## trigonal AuAg8In3 (P3m1), Cd_Ag (site 7 of 8), site fraction 1/32
DFT (PBEsol) results
remark: doubtful
electronic DOS in a window of about ±0.4 eV centered on the Fermi energy: 0.238 states/eV per atom

## trigonal Pt2BiTe3 (P-3m1), In_Bi, site fraction 1/6
r²SCAN+D3(BJ)+SOC results
electronic DOS in a window of about ±0.4 eV centered on the Fermi energy: 0.341 states/eV per atom

## tetragonal HfCoGe (P4/nmm), Si_Ge, site fraction 1/8
DFT (LDA) results
electronic DOS in a window of about ±0.4 eV centered on the Fermi energy: 0.731 states/eV per atom

## triclinic La8AuZn2 (P-1), neutral Au_Zn, 33 atoms per supercell
r²SCAN+D3(BJ) results
electronic DOS in a window of about ±0.4 eV centered on the Fermi energy: 1.020 states/eV per atom

## Y2NbIr4Si3 (P-4m2), As substituting for Si (5-fold site), 1 in 12
optB88-vdW results
electronic DOS in a window of about ±0.4 eV centered on the Fermi energy: 0.569 states/eV per atom

## rhombohedral Pt3Cu4 (R3), Ni_Cu (site 1 of 2), site fraction 1/16
r²SCAN+rVV10 results
electronic DOS in a window of about ±0.4 eV centered on the Fermi energy: 0.701 states/eV per atom

## orthorhombic MoPdRh7 (Imm2)
DFT (PBEsol) results
electronic DOS in a window of about ±0.4 eV centered on the Fermi energy: 1.007 states/eV per atom
ΔE_mix vs. I4/mmm MoPd8 and I4/mmm MoRh8: 13.91 meV atom⁻¹

## tetragonal CaMgY2 (P4mm), Zr_Ca, site fraction 1/8
r²SCAN+SOC results
electronic DOS in a window of about ±0.4 eV centered on the Fermi energy: 1.259 states/eV per atom